DFT results

Compound  Symmetry  System  Method  Remark  Result
HfZrO4  P21  B on O's site, an ordered alloy, on the 2a site with 2 Zr + 1 Hf + 1 O neighbours at a mean 2.21 Å, in the growth that favours it most, with chemical potentials relative to the elements of -0.18 eV for B and -4.2 eV for O  r2SCAN with HSE06 band edges  not checked against measurements  formation energy with Fermi level at valence band top (charge -3) 18.08 eV
zinc-blende GeSi  F-43m  Cd dopant on a Si site (CdSi)  DD-RSH-CAM  a charge may not be stable  highest stable charge 1 e; lowest stable charge -2 e
interstitial H in amorphous In-Ga-Zn-O with an In:Ga:Zn atomic ratio of 1:4:1  -  sample #8, 174 atoms  r2SCAN + transition-state theory  a learned potential made the glass; the activation energy is too high, to judge by measurements  activation energy of the defect's diffusivity (charge +1, 100 to 400 °C) 1.45 eV; log10 of the diffusivity's Arrhenius prefactor in cm²/s (charge +1, 100 to 400 °C) -0.1
breaking of the Si-O bond in a cluster model of SiO2, Si(OSiH3)(OH)2-OSiH3, on reaction with HF in the aqueous phase  -  no further explicit waters, etchant at 1 mol/L, associative path  PBE0-D3(BJ)/SMD//B3LYP-D4  this method missed its lab check  Gibbs energy of the reactant complex relative to the separated reactants (25 °C) 6.8 kJ/mol; Gibbs energy of the first transition state relative to the separated reactants (Si-F forms and H transfer, 25 °C) 102.6 kJ/mol; Gibbs energy of the intermediate relative to the separated reactants (adduct, 25 °C) 15.0 kJ/mol; Gibbs energy of the second transition state relative to the separated reactants (Si-O breaks and H transfer, 25 °C) 95.0 kJ/mol; Gibbs energy of the product complex relative to the separated reactants (25 °C) -4.3 kJ/mol
noncentrosymmetric orthorhombic Pca2₁ polymorph of HfO2  -  stress-free, uniform polarization reversal through the tetragonal structure  LDA  not checked against measurements  switching barrier 78.9 meV per formula unit
low-density amorphous structure of InGaZnO4 at 5.24 grams per cubic centimetre  -  O atom (bonded to 1 In, 1 Ga and 1 Zn; 3.64 Å from the defect) at an O vacancy (charge +2; the missing O was bonded to 2 In and 2 Zn; nearest metals Zn at 2.3 Å, In at 2.5 Å, Zn at 3.1 Å, Ga at 3.3 Å and In at 3.3 Å)  r2SCAN  such values missed their lab check; a learned potential made the glass  quadrupole coupling C_Q of ¹⁷O 6.29 MHz; field-gradient asymmetry η 0.18
rhombohedral antimony telluride  R-3m  Si dopant on a Sb site (SiSb)  DD-RSH-CAM  -  distance from the Si atom to its nearest neighbour, Te (charge -1) 2.77 Å; displacement of the Si atom from the lattice site (charge -1) 0.03 Å
crystalline SiO2 in the α-cristobalite form, (101) face, with 4.9 F atoms/nm²  -  ligand transfer F* + BCl3 → Cl* + BFCl2, which hands Cl to a top Si atom (originally bonded to 3 O and 1 F), 1.63 nm^2 surface supercell  RPBE//r2SCAN+rVV10  r2SCAN+rVV10 missed its lab check on barriers  activation barrier (from the adsorbed state) 1.54 eV; transition-state energy (relative to the separated reactants) 1.77 eV; reverse barrier (from the adsorbed products) 1.60 eV; overall barrier (largest rise from any state to a later one, desorption included) 1.77 eV
W single atom on defective free-standing 1H-TaS2 monolayer with one missing Ta atom  -  -  rev-vdW-DF2  not checked against measurements; the atom falls into the opening, which then holds it; a hop in from further out wasn't calculated; leaving the opening costs more  barrier to pass through the sheet from where it lands 0.00 eV
the aqueous cleavage of the Ge-Ge bond of GeH2(OH)-GeH3 (a cluster model of germanium) by HF2⁻  -  3 further explicit waters, etchant at 1 mol/L, an alternative to the lowest path found, associative path  LC-ωPBE-D3(BJ)/SMD//B3LYP-D4  this method missed its lab check; ωB97M-V's barriers for Ge and SiGe are far above those from measured etch rates  Gibbs energy barrier at 25 °C (largest rise from the reactants or any minimum reached first) 144.1 kJ/mol
the aqueous equilibrium [Co(H2O)6]²⁺ + C2H3N3 ⇌ [Co(C2H3N3)(H2O)5]²⁺ + H2O  -  ligand, in any protonation state: 1,2,4-triazole  PBE0-D3(BJ)/SMD//B3LYP-D4 with 12 explicit outer waters  the same calculation in ωB97M-V/SMD missed its lab check; the method's mean absolute error on like measurements is 2.2 log units  log10 of the binding constant at 25 °C 2.4
diamond cubic silicon  Fd-3m  interstitial Zr (Zr_{i}), total spin moment of 3 μB in the +1 charge state and 2 μB in the 0 charge state  DD-r2SCAN  the spin is unsure  mass-weighted displacement ΔQ between the charge states (+1/0) 0.76 amu^½ Å; largest displacement of an atom between the charge states (+1/0) 0.04 Å
Ge (Fd-3m) with Bi on 3.12% of the Ge sites (1.4×10²¹ cm⁻³)  -  periodic array of neutral dopants, at the undoped r2SCAN lattice, no spin-orbit coupling, conduction band edge taken at L  r2SCAN  the same calculation in HSE06 missed its lab check; the Fermi level is uncertain; the sampled k-points may miss some valleys  Fermi level above the valence band edge 0.891 eV; rise of the absorption edge 0.553 eV
gas-phase dissociative ionization e⁻ + GeMe3(NMe2) → GeMe3⁺ + NMe2 + 2 e⁻  -  -  r2SCAN-D4//ωB97X-D3(BJ)  not checked against measurements  thermochemical threshold energy at 0 K 9.30 eV
oxygen interstitial in the asymmetric 61.9° (1 -5 5)/(-7 -1 1) coincidence boundary (Σ17) of bcc molybdenum  -  ML-potential energy ranking 51 of 60 (1 = lowest energy), solute loading 0.71 atoms per nm²  r2SCAN + Landauer transport  this method missed its lab check on pure metals' clean boundaries  specific resistance added to the clean boundary's -0.015 fΩ m²; specific resistance 0.937 fΩ m²; mean electron reflection probability (incident from the (1 -5 5) grain) 51.7 %; mean electron reflection probability (incident from the (-7 -1 1) grain) 54.3 %; Landauer conductance per area 0.5655 ×10¹⁵ S/m²
DB_Si (Ge2O back-bond configuration) near the Si0.75Ge0.25(001)/SiO2/HfO2 interface (Si0.75Ge0.25 at the in-plane lattice constant of Si)  -  0.4 Å into the Si0.75Ge0.25 from interface 4, the lower (001) face of Si0.75Ge0.25 against SiO2, total charge 0, reaction: Si• + H2 → Si-H + H  r2SCAN + harmonic transition-state theory  one path at one site in one model; the released atom ends up bonded, not free; only H's modes are counted; no tunnelling; the same calculation in HSE06 missed its lab check  kinetic isotope effect on the forward rate, hydrogen over deuterium (at 125 °C) 4.8; kinetic isotope effect on the forward rate, hydrogen over deuterium (at 400 °C) 2.8
amorphous mixed oxide of indium, gallium and zinc in the atomic proportions 2:1:1  -  O atom (bonded to 2 In and 1 Ga at 1.90 to 2.11 Å), quenched sample no. 5, free of defects  HSE06 on r2SCAN geometries  such values missed their lab check; a learned potential made the glass  quadrupole coupling C_Q of ¹⁷O 4.94 MHz
wurtzite AlN alloyed with B at 16.7% of the cation sites  -  (0001) film, -1% biaxial strain, Al40B8N48 SQS cell, homogeneous polarization switching via the h-BN-like structure  LDA  the same calculation in r2SCAN+rVV10 missed its lab check; real films switch at far lower fields  intrinsic coercive field from the path's steepest slope (forward) 42.1 MV/cm; intrinsic coercive field from the path's steepest slope (backward) 41.6 MV/cm
gas-phase dissociative electron attachment e⁻ + TiCp(OMe)3 → Ti(OMe)3 + Cp⁻  -  -  r2SCAN-D4//ωB97X-D3(BJ)  not checked against measurements  thermochemical threshold energy at 0 K 1.39 eV
W (110), bare  -  reaction MoCl5 → MoCl4* + Cl* at a full inhibitor layer of 1-hexene (bound by BuCHCH2 → C6H11* + ½ H2; 3.4 per nm²), surface cell area 1.48 nm², p = 10 Pa  transition-state theory on r2SCAN+rVV10  not checked against measurements; from a constrained structure, not a true saddle; the inhibitors move aside, over an unknown barrier; the rate leaves out the wait in a deeper state, so may be far too fast; the top may be a constrained point on the way into the layer; with estimated vibrations  log10 of the reaction probability per collision (400 °C) 0.0
wurtzite gallium nitride  -  N monovacancy (VN), charge +2, spin 1/2, about C3v symmetry, nucleus: Ga with 4 N at 1.93 to 2.00 Å, 5.3 Å from the atom with the most spin, mean of 3 alike  r2SCAN on HSE06 geometries  this charge is never the stable one  quadrupole coupling eQVzz/h of ⁶⁹Ga 17.0 MHz; net spin on the atom (in its Voronoi cell) 0.003 electrons
3C-silicon carbide  F-43m  C monovacancy (VC), 3C polytype, charge +1, spin 1/2, about Cs symmetry, nucleus: Si with 3 C at 1.86 to 1.90 Å, 3.22 Å from the atom with the most spin, mean of 2 alike  r2SCAN on HSE06 geometries  -  net spin on the atom (in its Voronoi cell) 0.155 electrons
amorphous mixed oxide of indium, gallium and zinc in the atomic proportions 5:1:6  -  O atom (bonded to 1 In and 2 Zn; 2.78 Å from the defect) at an O vacancy holding one H (charge -1; as H on metal; the missing O was bonded to 2 In and 2 Zn; nearest metals Zn at 1.9 Å, In at 2.1 Å, In at 2.1 Å, Zn at 2.5 Å and In at 3.2 Å)  r2SCAN  such values missed their lab check; a learned potential made the glass; it may ionize in a larger cell; metals trap two of the electrons, and in HSE06 such forms are almost never as stable as charge +1  quadrupole coupling C_Q of ¹⁷O 3.51 MHz; field-gradient asymmetry η 0.67
perovskite SrTiO3 with 2 Y for Ti and 1 O vacancy in 4 formula units  -  lowest arrangement found, stress-free, space group Pm, pseudocubic axes a ≤ b ≤ c  PBEsol on r2SCAN+rVV10 geometries  not checked against measurements  mean Born effective charge of Y along a 4.44 e; mean Born effective charge of Y along b 4.36 e; mean Born effective charge of Y along c 4.19 e; mean Born effective charge of O along a -2.60 e; mean Born effective charge of O along b -2.69 e; mean Born effective charge of O along c -2.33 e
Nb2N  P-31m  Cu migration by the vacancy mechanism, on Nb's site, paired with a vacancy of Nb  r2SCAN  -  Bader charge of Cu (in the lowest state) 0.13 e; magnetic moment of Cu (in the lowest state) 0.0 μB; relaxation volume (in the lowest state) -6.9 Å³; shortest Cu-N distance (in the lowest state) 2.13 Å
Sn-for-Se substitution in a freestanding 2H-phase WSe2 monolayer  -  -  HSE06  -  most stable charge with Fermi level in mid gap 0.00 e; highest stable charge 1 e; lowest stable charge -1 e
Ru (0001), bare  -  reaction RuO4 → RuO3* + O* at a full inhibitor layer of butylamine (bound by BuNH2 → C4H10N* + ½ H2; 2.5 per nm²), surface cell area 1.57 nm², p = 10 Pa  transition-state theory on r2SCAN+rVV10  not checked against measurements; from a constrained structure, not a true saddle; with estimated vibrations  Arrhenius activation energy of the reaction from the adsorbed state (250 °C) 0.46 eV; log10 of the prefactor of the reaction from the adsorbed state in s⁻¹ (250 °C) 13.2; log10 of the rate constant of the reaction from the adsorbed state in s⁻¹ (250 °C) 8.7; log10 of the reverse rate constant in s⁻¹ (250 °C) 9.4; log10 of the forward rate per site in s⁻¹, ignoring the reverse reaction (250 °C) 4.3
hydroxylated (0001) surface of α-Al2O3 at a bridging OH coverage of 15.3 nm⁻²  -  band of the bend of OH bonded to two Al (the 4th highest in wavenumber of 4 such; one mode per cell) at the reacting site after the step O-H* + MoOCl4 → O-MoOCl3* + HCl, supercell cross-section 1.4 nm²  rev-vdW-DF2  such values missed their lab check in r2SCAN+rVV10; the product may have lower forms; less sure, as it couples to atoms that were held  harmonic wavenumber 753 cm-1
CHC(CF3)O adsorbed on Rh(211)  -  -  rev-vdW-DF2  -  net Bader charge on the adsorbate -0.64 e; work function change on adsorption (one adsorbate per 1.07 nm²) 0.45 eV; highest harmonic wavenumber of the adsorbate 2995 cm-1
Li2AuIn  F-43m  orientation-averaged, single crystal, diffuse surface scattering (p = 0)  RPBE + a Boltzmann size-effect model  not checked against measurements; its bulk resistivity comes from a calculation that missed its lab check; the phonons aren't converged  thin-film resistivity at 295 K (5 nm thick) 22.0 μΩ cm; thin-film resistivity at 295 K (10 nm thick) 17.2 μΩ cm; thin-film resistivity at 295 K (20 nm thick) 14.6 μΩ cm; thin-film resistivity at 295 K (50 nm thick) 13.2 μΩ cm
gas-phase dissociative ionization e⁻ + 1,2,4,5-C6H2F4 → C6H2F3 (SMILES Fc1[c]cc(F)c(F)c1) + F⁺ + 2 e⁻  -  parent molecule: 1,2,4,5-tetrafluorobenzene  PBE0-D3(BJ)//ωB97X-D3(BJ)  -  thermochemical threshold energy at 0 K 22.69 eV
amorphous mixed oxide of indium, gallium and zinc in the atomic proportions 1:3:2  -  Ga atom (bonded to 5 O; to 4 O without the defect; 3.31 Å from the defect) at an O vacancy (charge +2; the missing O was bonded to 1 In, 1 Ga and 1 Zn; nearest metals Zn at 2.4 Å, In at 2.5 Å, Ga at 2.8 Å, Zn at 3.1 Å and Zn at 3.3 Å)  r2SCAN  such values missed their lab check; a learned potential made the glass  quadrupole coupling C_Q of ⁷¹Ga 18.6 MHz; field-gradient asymmetry η 0.51